Q: What does vdW-DF-cx give for CdZnS2 (P-4m2)?
A: The volume per atom is 22.0 Å³/atom.